{"compound": "orthorhombic In₄N₃As", "space_group": "Pmm2", "method": "LDA", "atomic volume [A^3/atom]": 17.9}